Simulation summary

Within DFT (r2SCAN), CaYCu2Sn2 (P-3m1, no. 164) is found to have a bulk modulus B0 of 61 GPa.
AsF5 (arsenic pentafluoride) (I4/m, no. 87) was studied in r²SCAN+rVV10, where its bulk modulus B0 equals 28 GPa.